Pt3CuAl3 [R3m, No. 160]
functional: SevenNet-0 (machine-learned potential)
formation energy from the elements: -0.36 eV atom⁻¹